Calculated properties

## ordered Hf$_{1.25}$Zr$_{0.75}$S in Cm, #8
LDA results
remark: doubtful: it includes the strain energy of another functional's geometry
ΔE$_{mix}$ vs. P-3m1 Zr$_2$S and P-3m1 Hf$_2$S: 7.232 meV atom⁻¹